With r2SCAN+DMFT on the frontier bands at 600 K, we obtain for TiOBr (space group Pmmn) an instantaneous local moment along one axis by DMFT on the frontier bands of 1 μB.